Computed values

reaction MoCp(CO)(NO)* → MoCp(CO)* + NO* on Mo(110) by harmonic transition-state theory on RPBE//rev-vdW-DF2 (remark: close to its periodic image, so may depend on the cell's size; an earlier saddle may be higher) => lg(k_rev/s⁻¹) at 300 °C, site-normalised, unit coverages 13.0